Calculated properties

We ran r2SCAN ΔSCF on HSE06 geometries on an N atom (bonded to 1 O at 1.48 Å and 3 Ga at 1.95 to 1.99 Å; 0.0 Å from the defect's centre; 0.9 Å into the GaN from the interface at the N face (000-1) of GaN) at an N dangling bond (backed by three Ga) (charge +1; 0.9 Å into the GaN from the interface at the N face (000-1) of GaN) in a stack of HfO2-on-GaN heterostructure with (0001) substrate orientation (remark: atoms' shifts narrowly missed their lab check; one small model of the interface; the defect has rebonded away from its first site) and found that its ΔEB(N 1s) with respect to the mean EB inside the GaN without the defect is 1.68 eV.

We ran DD-PBE0 on HSE06 geometries on a complex of a vacant O site and Nb at the Hf position in baddeleyite-type hafnia (charge state -1, S = 1, O site with 4 Hf neighbors at 2.20 Å on average, approximate C1 symmetry) and found that its net spin magnetization summed over all Hf sites is 0.12 electrons, its net spin magnetization summed over all Nb sites is 1.47 electrons and its net spin magnetization summed over all O sites is 0.41 electrons.

When the aqueous cleavage of the Al-N bond of AlCl2(H2O)-NH2 (a cluster model of AlN) by water (3 further explicit waters, in pure water, hydrolysis) is calculated with PBE0-D3(BJ)/SMD//B3LYP-D4 (remark: this method missed its lab check; the change with temperature is unreliable; the metal has fewer neighbors than in many solids, so may react far more easily than its film; the metal may hold too few waters; ωB97M-V's barriers on metals are below measured ones), the log10(k_Eyring/s⁻¹) per bond at 80 °C in pure water is 7.0 and the log10(k_Eyring/s⁻¹) per bond at 160 °C in pure water is 6.8.

We ran r2SCAN+rVV10 on the reaction N-H* + Ti(OiPr)4 → N-Ti(OiPr)3* + iPrOH (first ligand exchange) on AlN(10-10) terminated by Al–NH2 and N–H groups (one per surface Al and N, respectively) (lateral cell size 0.93 nm²) and found that its ZPE correction to the pre-reaction adsorption energy is 0.01 eV and its ΔZPVE from isolated reactants to isolated products is 0.02 eV.

When the reaction Cd* + 2 F* + Si(CH3)3(OCH3)(g) → Cd vacancy + CdF(OCH3)(g) + SiF(CH3)3(g) at a top Cd atom (originally bonded to 7 F) on CdF2(111) (A = 1.50 nm² per surface cell) is calculated with ωB97M-V//r2SCAN+rVV10 (remark: r2SCAN+rVV10 missed its lab check on which materials etch), the overall reaction energy, normalised to the number of atoms removed is 4.64 eV.

We ran binary-encounter-Bethe (BEB) theory on G0W0 levels//ωB97X-D3(BJ) on gaseous SMe (name: methanethiyl radical) (remark: this method missed its lab check) and found that its peak total electron-impact ionisation cross-section is 7.13 Å².

We ran PBEsol on a complex of a vacant O site and C at the O position in C-type yttria (in the most stable geometry along its diffusion pathway) (remark: a rival form or path lies close; not checked against measurements) and found that its lowest principal elastic dipole moment at charge -2 and EF = Ev (positive sign: defect expands the lattice) is 6.1 eV, its second-largest principal value of the elastic dipole tensor Pij at q = -2 with the Fermi level at the valence band edge (positive sign for expansion) is 9.3 eV and its maximum eigenvalue of the elastic dipole tensor Pij for q = -2 and EF = E_VBM (positive = expansive) is 14.1 eV.

When B hopping between interstitial positions in Pd2Si (palladium silicide) in P-62m (fastest diffusion direction, nearly isotropic, p(B2H6) = p(H2) = 1 bar, assuming a dilute solution and no compound formation) is calculated with r2SCAN+rVV10 + harmonic transition-state theory on rescaled r2SCAN geometries and vibrations (remark: not checked against measurements), the log₁₀[Φ/(atoms m⁻¹ s⁻¹)] at 100 °C is -1.5.

We ran PBEsol on r2SCAN geometries on Ca at the Nb position in NbSi2 (niobium disilicide) in P6222 (remark: not checked against measurements) and found that its defect formation energy of dissolved Ca, chemical potentials fixed by bulk Ca and bulk Nb is 2.98 eV.

We ran rev-vdW-DF2 on the band of the N-C stretch of CH2 bonded to C and N (mixed with the C-C stretch of CH3 bonded to C; wag of NH2 bonded to Hf and Si; the lower in wavenumber of 2 such; one mode per cell) at the reacting site after the step N-H* + Hf(NEtMe)4 → N-Hf(NEtMe)3* + HNEtMe on (NH2 + H)/Si(100)-(2×1) with one pair on every dimer and all pairs oriented alike along the row (A_cell = 1.2 nm²) (remark: the product may have lower forms) and found that its harmonic frequency is 853 1/cm.

We ran PBE0-D3(BJ)//ωB97X-D3(BJ) on the gas-phase oxidative addition Mo(CH2CHCHCH2)2 + Si2H6 → Mo(CH2CHCHCH2)2(SiH3)2 (remark: the same calculation in ωB97M-V missed its lab check on activation energies) and found that its Δ‡H at 298 K (triplet PES, referenced to separated reactants) is 13.6 kJ/mol.

We ran r2SCAN on the 12 Zn atoms in amorphous Ga-Zn oxide (Ga:Zn = 5:1) (defect-free, quenched sample 4) (remark: not checked against measurements; a learned potential made the glass) and found that its mean initial-state 1s binding energy of the 8 Zn atoms bound to 4 O minus that of all Zn atoms is 0.00 eV and its mean initial-state 1s binding energy of the 3 Zn atoms bound to 5 O minus that of all Zn atoms is -0.15 eV.

We ran r2SCAN on an O atom (bonded to 1 In and 2 Zn; 3.08 Å from the defect) at an O vacancy (charge 0; the missing O was bonded to 1 In and 2 Zn; nearest metals Zn at 1.7 Å, In at 1.8 Å, Zn at 2.3 Å, Zn at 3.4 Å and Zn at 3.5 Å) in amorphous In-Zn oxide (In:Zn = 1:1) (remark: such values missed their lab check; a learned potential made the glass; the structure isn't a minimum in HSE06) and found that its nuclear quadrupole coupling constant C_Q of ¹⁷O is 4.67 MHz and its quadrupole asymmetry parameter η is 0.52.

We ran LAK on r2SCAN geometries on an O atom (bonded to 2 In and 1 Ga; to 3 In and 1 Ga without the defect; 3.43 Å from the defect) at interstitial H (charge -1; as a hydroxyl; nearest metals In at 2.6 Å, Ga at 2.6 Å, In at 2.7 Å, Ga at 2.8 Å and In at 2.8 Å) in a-In–Ga–Zn–O with cation ratio In:Ga:Zn = 2:3:1 (remark: such values missed their lab check; a learned potential made the glass; metals trap two of the electrons, and in HSE06 such forms are almost never as stable as charge +1; includes a lasting rearrangement of the glass) and found that its nuclear quadrupole coupling constant C_Q of ¹⁷O is 4.97 MHz.

When Zn at the Si position in zinc-blende Si0.5Ge0.5 in F-43m (an ordered alloy, charge -1, spin 1/2, about Cs symmetry, nucleus: Ge with 3 Si at 2.38 to 2.41 Å and 1 Zn at 2.39 Å, 3.93 Å from the atom with the most spin, mean of 2 alike) is calculated with r2SCAN on HSE06 geometries (remark: probably depends on the cell's size), the local spin population from Voronoi analysis is 0.026 electrons.

We ran rev-vdW-DF2 on the reaction Co(Me-amd)* + O* → Co* + CH3NC(CH3)(O)NCH3* on Co(0001) (Me-amd: N,N'-dimethylacetamidinate) and found that its transition-state Co–N bond length for the bond being broken is 3.72 angstrom, its dTS(C-O), forming bond is 1.66 angstrom, its imaginary frequency of the transition state (magnitude, rigid slab) is 307 1/cm, its net Bader charge of the adsorbate at the transition state is -1.36 e and its ZPE difference between transition state and initial state is -0.06 eV.